Calculated properties

| Compound | Symmetry | experiment | Theory | Result |
|---|---|---|---|---|
| cristobalite-type boron orthophosphate | I-4 | - | DFT (LDA) | electron band mass 0.60 mₑ |
| w-BN | P63mc | transverse speed of sound 11450 m/s (wurtzite, orientational average, inelastic X-ray scattering), Debye temperature 1460 K (w-BN (wurtzite)) | PET-OMAD-S (machine-learned potential) | S-wave velocity of the polycrystalline material 10.12 km s⁻¹; Debye temperature from elastic wave velocities 1831 K |